Computed values

## interstitial H near the interface of amorphous Al2O3 on ZnO(11-20), 2.7 Å into the amorphous Al2O3 from interface 1, bonded to 1 O at charge +1, bonded to 2 Al at charge -1
r2SCAN meta-GGA results
remark: one site in one model; a metastable level in HSE06; not converged with the cell's size; the same calculation in HSE06 missed its lab check
transition level above valence band of ZnO (0/-1): 0.40 eV